HSE run on TiPdPb in F-43m, No. 216 finished: calculated widest band gap in the vicinity of the Fermi level = 0.605 eV, calculated gap between the highest occupied and lowest unoccupied levels = 0.605 eV
GGA-PBEsol run on InGa4NAs4 (11-20) surface in R3m, No. 160, 3.9 Å thick finished: CBM depth below vacuum = 3.57 eV
HSE run on Hf3Ti7Ga3Sb3 in P-62m, No. 189, neutral Sb antisite on the Hf site, 32-site supercell, all Δμ = 0 relative to the elemental phases (remark: doubtful: it includes the strain energy of another functional's geometry) finished: formation enthalpy = 2.71 eV
GGA-PBEsol run on Al5As3Sb2 in Cm finished: E_form = -0.28 eV/atom
optPBE-vdW run on SrRu2GeP in I4mm, Co substituting for Ru, 1 in 10 (remark: doubtful: it includes the strain energy of another functional's geometry) finished: energy of substitution = 0.17 eV
HSE run on Mg4Se3S in R3m finished: VRH shear modulus G = 9.32 GPa, Young's modulus E in the Hill approximation = 25.85 GPa, enthalpy of mixing ΔH_mix from the I-43m end members MgSe and MgS = 1.830 meV/atom, Voigt-Reuss-Hill Poisson ratio ν_VRH = 0.387, polycrystalline P-wave velocity = 4.594 km/s, S-wave velocity of the polycrystalline material = 1.974 km/s
mTASK run on BaSi2 in P6/mmm finished: DOS within ~0.4 eV of EF = 0.413 states/eV per atom
HISS run on Rh2Ni3, (0001) film, about 10 Å thick ({111} on the underlying cubic axes), with Pt for the outermost Ni finished: WF = 5.88 eV
PET-MAD-S 1.6+D3(BJ) (machine-learned potential) run on ZnSnS3 in R-3, No. 148 finished: volume = 21.2 Å3/atom
HSE run on MnNi3Te3Se in R3m, No. 160 finished: DOS within ~0.4 eV of EF = 0.423 states/eV per atom
GAM run on Ca2Nb2O7 in Fd-3m, No. 227, Y dopant on a Ca site, substitution level 1/8 (remark: doubtful: the moment doesn't fit the electron count, so bands are partly filled on this k-mesh) finished: net μ_spin per cell = 0.776 Bohr magnetons, maximum local spin moment = 0.268 Bohr magnetons
r²SCAN run on In2PSb in P21/m, (010) surface, 5.5 Å film (remark: doubtful) finished: WF = 4.66 eV
HSE run on body-centered cubic Nb, substitutional As, 3.12% As doping finished: DOS within ~0.4 eV of EF = 1.065 states/eV per atom
GGA-PBEsol run on Fe4Pt5Pd in P4/mmm finished: E_form = -0.19 eV/atom
PBEsol+DMFT run on ZrTiPt2Si2 (010) surface in Pmc2_1, No. 26, 14.9 Å thick finished: largest long-lived d-shell local moment in the paramagnetic state = 0.237 Bohr magnetons, largest instantaneous d-shell magnetic moment = 1.638 Bohr magnetons, quasiparticle mass renormalisation = 1.097
HSEsol+SOC run on La3Ir in Pnma, (100) surface, 7.3 Å film finished: WF = 2.83 eV
DFT-LDA run on roquesite (CuInS2) finished: C44 = 41.01 GPa, Voigt-Reuss-Hill Poisson ratio ν_VRH = 0.344, polycrystalline P-wave velocity = 4.923 km/s, S-wave velocity of the polycrystalline material = 2.398 km/s, ΘD (elastic) = 294.0 K; vs expt.: Debye temperature = 264 K (bulk)
DD-RSH-CAM run on NiZnGeO4 in Cmcm, No. 63, F dopant on an O site (3-fold site), 4.17% F doping (remark: not the ground state; doubtful: the moment doesn't fit the electron count, so bands are partly filled on this k-mesh) finished: calculated widest band gap in the vicinity of the Fermi level = 3.906 eV, calculated gap between the highest occupied and lowest unoccupied levels = 0.000 eV, net μ_spin per cell = 11.75 Bohr magnetons, maximum local spin moment = 1.860 Bohr magnetons
optB88-vdW run on Hf5ZrC4N2 in P3m1, No. 156, neutral vacant C site (site 3 of 4), 48-site supercell, all Δμ = 0 relative to the elemental phases (remark: doubtful: it includes the strain energy of another functional's geometry) finished: formation enthalpy = 2.05 eV
PET-OMat-S (machine-learned potential) run on Cu7Al3 (110) surface in C2/m, No. 12, 3.6 Å thick (remark: doubtful: the cells may differ in a second way, such as a distortion that only some of them made, so their differences needn't come from the stated change) finished: surface energy per unit area = 1.47 J/m2
HISS run on ordered SrS0.2Se0.8 (100) surface in I4/mmm, No. 139, 6.5 Å thick finished: calculated band gap = 2.14 eV
DFT-LDA run on TlI-type TlBr, two-dimensional crystal, 4 monolayers finished: calculated Eg^dir = 2.014 eV; vs expt.: bulk TlBr (Pm-3m): smallest direct gap = 3.02 eV
HSE run on Zr6AuSn in Pm-3, No. 200, In dopant on a Sn site, substitution level 1/4 finished: DOS within ~0.4 eV of EF = 0.648 states/eV per atom
r2SCAN+rVV10 run on Mg4NiO5 (100) surface in C2/m, No. 12, 8.6 Å thick finished: total magnetic moment per atom = 0.23 μB/atom